First-principles data

Calculations on IrLaPtSi (space group Cmcm) with r²SCAN yield a calculated band gap E_g of 0.00 eV.